{"compound": "O vacancy with added S near the amorphous SiO2/amorphous InGaZnO4 interface (model 2)", "system": "2.3 Å into the amorphous InGaZnO4 from interface 1", "method": "TASK", "remark": "one site in one model; one charge is only metastable; the glass itself may hold the carrier; the same calculation in HSE06 missed its lab check", "Et − Ev (+1/0), a-InGaZnO4 [eV]": -0.61}
{"compound": "substitutional carbon (C_O) with additional fluorine near the a-Al2O3/a-InGaZnO4 heterointerface", "system": "1.2 Å into the amorphous InGaZnO4 from interface 1", "method": "r2SCAN", "remark": "one site in one model; one charge is only metastable; the glass itself may hold the carrier; includes a wider rearrangement of the stack; the same calculation in HSE06 missed its lab check", "Et − Ev (+2/+1), a-InGaZnO4 [eV]": 1.88}